First-principles data

Within DFT-PBEsol, tetragonal MnFePd6 in P4/mmm (+1.5% (001) biaxial strain) is found to have a net magnetic moment of 1.1 μB/atom.
hexagonal CoPd in P-6m2 (+2.4% [11-20] uniaxial strain, lateral dimensions fixed) was studied in DFT-PBEsol, where its net magnetic moment equals 1.1 μB/atom. Experimentally, unstrained CoPd (phase not stated) has a saturation moment per atom of 1.16 μB.
Within vdW-DF2, tetragonal Co7PtPd6 in P4/mmm (under 8 GPa) is found to have a net magnetic moment of 1.1 μB/atom.
cubic FePtPd2 in Fm-3m (under 6 GPa) was studied in DFT-PBE, where its net magnetic moment equals 1.0 μB/atom.
Within DFT-PBEsol, cubic Na2OsBr6 in Fm-3m is found to have a net magnetic moment of 0.2 μB/atom.
LiLuCr3O8 in P3m1 was studied in PBE+U, where its net magnetic moment equals 0.5 μB/atom.
Within PBE0, tetragonal MgMnSe2 in P-4m2 is found to have a net magnetic moment of 0.0 μB/atom.
Within DFT-PBEsol, tetragonal Fe13Pt3 in P4/mmm is found to have a net magnetic moment of 2.3 μB/atom.
Within HSEsol, tetragonal Sr2HfRuO6 in P4/mmm (remark: doubtful: the run may have ended in a false, metastable or unconverged electronic or spin state) is found to have a net magnetic moment of 0.1 μB/atom.
Within DFT-PBEsol, tetragonal SrMnSbF in P4/nmm (+1.5% (001) biaxial strain) is found to have a net magnetic moment of 0.0 μB/atom.
tetragonal KCo4In2 in I4/mcm was studied in DFT-PBE, where its net magnetic moment equals 0.7 μB/atom.
Within DFT-PBEsol, orthorhombic SrCaRu2O6 in Imm2 (-1.5% strain applied along the [100] axis) is found to have a net magnetic moment of 0.4 μB/atom.
Within DFT-PBE, orthorhombic Fe4Co2PtNi in Amm2 is found to have a net magnetic moment of 1.9 μB/atom.
Within DFT-PBEsol, monoclinic GeVN2F2 in Pm is found to have a net magnetic moment of 0.2 μB/atom.
BaFe2HfO6 in P4/mmm (on the lattice of BaAl2HfO6) was studied in hybrid DFT (HSE06), where its net magnetic moment equals 1.0 μB/atom.
Within DFT (r2SCAN), TaV2WO8 in Cmm2 (remark: not the ground state) is found to have a net magnetic moment of 0.4 μB/atom.